{"formula": "tetragonal (P42/nmc) Hf0.5Zr0.5O2 with Gd on 6.25% of the cation sites and compensating vacancies on 1.56% of the O sites", "case": "stress-free, one quasi-random Hf15Zr15Gd2O63 cell", "xc": "HSE", "remark": "not checked against measurements; the tetragonal cell is distorted, and is tetragonal only on average; 4f levels left out", "calculated band gap (counting any defect levels) [eV]": 5.70}
{"formula": "polar orthorhombic (Pca21) Hf0.5Zr0.5O2 with Ca on 6.25% of the cation sites and compensating vacancies on 3.12% of the O sites", "case": "stress-free, one quasi-random Hf15Zr15Ca2O62 cell, uniform polarization reversal with oxygen crossing the cation planes, through Pbcm", "xc": "DFT-LDA", "remark": "the same calculation in r2SCAN+rVV10 missed its lab check; real films switch at far lower fields", "intrinsic coercive field from the path's steepest slope (forward) [MV/cm]": 18.5, "intrinsic coercive field from the path's steepest slope (backward) [MV/cm]": 18.6}
{"formula": "the product complex of the gas-phase reaction RuO4 + Si(NH2)3 → RuO3 + Si(O)(NH2)3", "case": "doublet; second reactant: a molecular model of a K centre, which is a threefold Si with an unpaired electron; surface modeled: silicon nitride", "xc": "PBE0-D3(BJ)//ωB97X-D3(BJ)", "remark": "not checked against measurements", "enthalpy at 298 K relative to the separated reactants [kJ/mol]": -378.5}
{"formula": "amorphous-phase InGaZnO4", "case": "Ga atom (bonded to 4 O at 1.81 to 1.92 Å), defect-free, quenched sample 2", "xc": "r²SCAN", "remark": "such values missed their lab check; a learned potential made the glass", "quadrupole coupling C_Q of ⁷¹Ga [MHz]": -16.4, "field-gradient asymmetry η": 0.78}
{"formula": "gas-phase reaction Zn(OiPr)2 + H2O → Zn(OH)(OiPr) + iPrOH", "xc": "transition-state theory on r²SCAN-D4//PBE0-D3(BJ)", "remark": "not checked against measurements; the saddle lies below the separated products; the reactants first form a complex; the barrier from the reactants' complex may be much higher", "log10 of the rate per molecule in s⁻¹ under 100 Pa of the co-reactant (200 °C)": 4.9, "log10 of the rate per molecule in s⁻¹ under 100 Pa of the co-reactant (300 °C)": 4.4, "log10 of the rate per molecule in s⁻¹ under 100 Pa of the co-reactant (400 °C)": 4.1}
{"formula": "(OH + H)/Si(100)-(2×1) (1 OH and 1 H per dimer, all OH on the same side of the row)", "case": "bis(ethylcyclopentadienyl)ruthenium adsorbed on a full inhibitor layer of (dimethylamino)trimethylsilane (bound by SiMe3(NMe2) + H* → SiC3H9* + C2H7N; 3.4 per nm²), 1.18 nm² cell", "xc": "r²SCAN+rVV10", "remark": "not checked against measurements; crowded by its periodic images", "molecular adsorption energy (negative if bound) [eV]": -0.66}
{"formula": "clean (100)-oriented TiN surface", "case": "bis(ethylcyclopentadienyl)ruthenium adsorbed on a full inhibitor layer of butylphosphonic acid (bound by BuPO3H2 → PC4H10O3* + ½ H2; 5.6 per nm²), less one molecule per cell,, 1.78 nm² cell, gas at 10 Pa", "xc": "transition-state theory on r²SCAN+rVV10", "remark": "not checked against measurements; with estimated vibrations", "log10 of the equilibrium fractional coverage by the intact molecule, ignoring reactions (250 °C)": -9.1}
{"formula": "loss of one N(CH3)2 ligand from Al(N(CH3)2)2(Me-amd)* to give Al(N(CH3)2)(Me-amd)* + N(CH3)2* on CoAl(110) (Al/Co-terminated)", "case": "Me-amd: N,N'-dimethylacetamidinate", "xc": "r²SCAN+rVV10//rev-vdW-DF2", "remark": "the same calculation in rev-vdW-DF2 missed its lab check; the program warned about an electronic state; a lower path, on which other bonds change too, may exist; the slab's lower magnetic state isn't used", "activation barrier from the adsorbed reactant [eV]": 0.53, "energy of the transition state relative to the gas-phase reactant [eV]": -1.94}
{"formula": "otherwise H-terminated Si(110)", "case": "reaction SiH3* + H* → SiH2* + H2(g) (elimination from an adsorbed fragment; the group's H leaves with the other site's H) at two bonded surface atoms (Ge-SiH3 and Ge-H), 1.25 nm² cell", "xc": "transition-state theory on rev-vdW-DF2//r²SCAN+rVV10", "remark": "not checked against measurements; may be too high, as the path was followed without spin", "log10 of the rate constant of crossing the barrier in s⁻¹ (400 °C)": -1.7, "log10 of the rate constant of crossing the barrier in s⁻¹ (600 °C)": 1.7, "log10 of the rate constant of crossing the barrier in s⁻¹ (800 °C)": 3.8, "log10 of the rate constant of crossing the barrier in s⁻¹ (1000 °C)": 5.2}
{"formula": "one Ga atom on free-standing pristine monolayer 1T-SnS2", "xc": "HSE06+rVV10 on r²SCAN+rVV10 geometries", "remark": "the same calculation in r2SCAN+rVV10 missed its lab check", "binding energy (at its deepest site, against the free atom, positive if bound) [eV]": 2.76, "energy relative to the free atom (at the transition state for passing through) [eV]": 0.67}
{"formula": "reaction Ru(acac)3* → Ru(CH3C(O)CHC(CH2)O)(acac)2* + H* on Ru(0001) precovered with 3.8 NH per nm²", "case": "1.59 nm² cell, acac: acetylacetonate", "xc": "rev-vdW-DF2", "remark": "this method missed its lab check on clean surfaces' barriers; any barrier to entering the layer is left out", "energy of the transition state relative to the gas-phase reactant [eV]": -2.09}
{"formula": "tellurium-doped InP (F-43m) with a dopant concentration of 7.3×10²⁰ atoms/cm³ (3.7% of the phosphorus replaced)", "case": "periodic array of neutral dopants, at the undoped r2SCAN+rVV10 lattice, no spin-orbit coupling", "xc": "TASK on r²SCAN geometries", "remark": "the same calculation in HSE06 missed its lab check", "rise of the absorption edge (undoped host with as many electrons in rigid bands) [eV]": 0.842, "optical effective mass (undoped host with as many electrons in rigid bands) [m_e]": 0.289, "unscreened plasma energy (undoped host with as many electrons in rigid bands) [eV]": 1.86}
{"formula": "a-InZnO (In:Zn = 2:1)", "case": "O atom (bonded to 4 In; 3.07 Å from the defect) at an O vacancy holding two H (charge 0; as two H on metals; the missing O was bonded to 4 In; nearest metals In at 2.1 Å, In at 2.2 Å, In at 2.7 Å, In at 3.0 Å and In at 3.5 Å)", "xc": "HSE06 on r²SCAN geometries", "remark": "such values missed their lab check; a learned potential made the glass; the structure isn't a minimum in HSE06", "quadrupole coupling C_Q of ¹⁷O [MHz]": -2.47}
{"formula": "a-In–Ga–Zn–O with cation ratio In:Ga:Zn = 5:1:6", "case": "O atom (bonded to 1 In and 2 Zn; to 2 In and 2 Zn without the defect; 3.49 Å from the defect) at an O vacancy holding one H (charge -1; as H on metal; the missing O was bonded to 1 In, 1 Ga and 1 Zn; nearest metals In at 1.7 Å, In at 2.0 Å, In at 2.3 Å, Zn at 2.3 Å and Zn at 3.7 Å)", "xc": "r²SCAN", "remark": "not checked against measurements; a learned potential made the glass; the structure isn't a minimum in HSE06; metals trap two of the electrons, and in HSE06 such forms are almost never as stable as charge +1; without the cell's charged background, about 0.2 eV higher per unit of positive charge; with the core hole its sign may differ", "initial-state O 1s binding-energy shift (relative to its element's mean in the defect-free film) [eV]": 0.08, "initial-state O 1s binding-energy shift (relative to the same atom without the defect) [eV]": -0.35}
{"formula": "amorphous SiO2 with 4.1 OH/nm²", "case": "reaction [C7H17NO2Si]H* + MoCl5 → [C7H17NO2Si]MoCl4* + HCl at a full inhibitor layer of (3-aminopropyl)triethoxysilane (bound by APTES + H* → SiC7H18NO2* + C2H6O; 1.4 per nm²), 1.45 nm² cell", "xc": "r²SCAN+rVV10", "remark": "not checked against measurements; an unconfirmed saddle; one patch of a glass that a learned potential made; the slab has a lower form", "transition-state energy (relative to the separated reactants) [eV]": -0.18, "activation barrier (from the adsorbed state) [eV]": 0.48}
{"formula": "dissociative electron capture by gaseous CF3CH=CHF to yield CF3CHCF and H⁻", "case": "parent molecule: (E)-1,3,3,3-tetrafluoropropene", "xc": "ωB97M-V//ωB97X-D3(BJ)", "remark": "not checked against measurements", "thermochemical threshold energy at 0 K [eV]": 4.11}
{"formula": "bixbyite In2O3", "sg": "Ia-3", "case": "Fe on In's site next to a vacancy of In, in the lowest form on its migration path", "xc": "HSE", "remark": "a rival form or path lies close; the supercell may bias an open shell's anisotropy; not checked against measurements", "lowest principal value of the elastic dipole (positive if it expands the crystal) (charge -3, Fermi level at the valence band top) [eV]": 1.0, "middle principal value of the elastic dipole (positive if it expands the crystal) (charge -3, Fermi level at the valence band top) [eV]": 1.5, "highest principal value of the elastic dipole (positive if it expands the crystal) (charge -3, Fermi level at the valence band top) [eV]": 7.0}
{"formula": "gas-phase TS for protolytic formation of Ti(NH2NH)Br3 from TiBr4 and N2H4 with release of HBr", "case": "singlet path, step 2 of 2", "xc": "ωB97X-D3(BJ)", "H-Br distance (bond that the reaction forms) [Å]": 1.69, "H-Br Mayer bond order (bond that the reaction forms)": 0.61}
{"formula": "O_i in a-In-Zn-O (In:Zn = 1:2)", "case": "at a site where it rests at charge 0 as a peroxide ion, with O bonded to Zn at 1.94 Å, In at 2.29 Å, In at 2.55 Å, and O bonded to Zn at 1.99 Å, In at 2.18 Å, Fermi level at the conduction band minimum, against ½O2", "xc": "DD-PBE0", "remark": "a learned potential made the glass; not checked against measurements, and a related check on crystals missed; one site in one model", "formation energy (charge 0) [eV]": 0.97, "formation energy (charge -2) [eV]": -1.92}
{"formula": "ZrO2 in the tetragonal P42/nmc structure with Ba replacing 3.12% of the cations, charge-balanced by vacancies on 1.56% of the O sites", "case": "clamped to the polar phase's (111) plane at -1% biaxial strain, in its own lowest orientation, one quasi-random Zr31BaO63 cell", "xc": "GGA-PBEsol", "remark": "not checked against measurements", "shortest edge of the pseudocubic cell [Å]": 5.089, "middle edge of the pseudocubic cell [Å]": 5.093, "longest edge of the pseudocubic cell [Å]": 5.197}
{"formula": "bare tungsten(110)", "case": "reaction Hf(OiPr)4 → Hf(OiPr)3* + OiPr* (Hf(OiPr)4 = tetraisopropoxohafnium) at a full inhibitor layer of bis(dimethylamino)dimethylsilane (bound by SiMe2(NMe2)2 → SiC4H12N* + C2H6N*; 1.3 per nm²), less one molecule per cell,, 1.48 nm² cell", "xc": "rev-vdW-DF2//r²SCAN+rVV10", "remark": "not checked against measurements", "transition-state energy (relative to the separated reactants) [eV]": -2.02, "activation barrier (from the adsorbed state) [eV]": 0.39, "shift of the transition-state energy by the inhibitor (inhibited less uninhibited surface, each at its best site) [eV]": 0.88, "reaction energy (from the separated reactants to the adsorbed products) [eV]": -2.19}
{"formula": "sublimation 1/4 Zn4(C2H7N2)4(Et)4(s) → ZnC4H12N2(g) (C2H7N2 has SMILES CN(C)[NH-])", "case": "molecular crystal, space group P21/c, 4 formula units per primitive cell", "xc": "r²SCAN+rVV10//rev-vdW-DF2", "remark": "the same calculation in rev-vdW-DF2 missed its lab check on differences between like compounds", "static sublimation energy (no vibrations) [kJ/mol]": 184.1, "sublimation enthalpy at 298 K (estimated as the static energy minus 2RT) [kJ/mol]": 179.1}
{"formula": "cubic RuAl (ruthenium aluminide)", "sg": "No. 221", "case": "freestanding [100]-oriented nanowire, 0.58 nm in diameter,, 6 atoms per repeat, as Al3Ru3", "xc": "r²SCAN", "remark": "not checked against measurements; magnetic here, unlike the bulk, perhaps spuriously", "excess energy over the bulk crystal (0 K) [eV/atom]": 1.608, "excess energy per nominal surface area (0 K) [J/m²]": 2.83}
{"formula": "Ruddlesden–Popper (RP) compound Sr3Sn2O7", "case": "stress-free, space group Cmc21, the ideal Ruddlesden-Popper cell's axes a ≤ b, single domain at 0 K and fixed strain", "xc": "r²SCAN+rVV10 with PBEsol's Born charges and ε∞", "remark": "not checked against measurements", "permittivity between fields of ±1 MV/cm (along b)": 17.6, "polarization induced by 1 MV/cm (along b, in the stiffer sense) [μC/cm²]": 1.46, "energy density stored at 1 MV/cm (along b, in the stiffer sense) [J/cm³]": 0.73, "polarization induced by 1 MV/cm (along b, in the softer sense) [μC/cm²]": 1.48, "energy density stored at 1 MV/cm (along b, in the softer sense) [J/cm³]": 0.75}